First-principles data

Compound & System & Method & Remark & Quadrupole coupling C_Q of ¹⁷O [MHz] \\
\hline
amorphous InGaZnO$_{4}$ quenched at 270 K/ps & O atom (bonded to 2 In and 1 Zn at 1.88 to 2.07 Å), quenched sample no. 8, free of defects & r2SCAN with semicore states & such values missed their lab check; a learned potential made the glass & 5.05 \\